When Sb_{Se} (site 2 of 5) in Cd4Zn2Se5Te (P3m1) (1 in 15) is calculated with r2SCAN+rVV10 (remark: doubtful), the total spin moment m_s of the cell is 0.316 μ_B and the largest atomic spin magnetic moment is 0.060 μ_B.

We ran MACE-MPA-0 (machine-learned potential) on SrZnC2O6 (R-3) and found that its E_f is -2.0 eV per atom.

We ran EAM (force field) on Fe5CoPdPt3 (Pmm2) and found that its compression modulus is 184 GPa.

We ran PBEsol on the (110) surface of V2Ni3 (Cmcm) (8.3 Å film) and found that its surface energy is 2.8 J/m².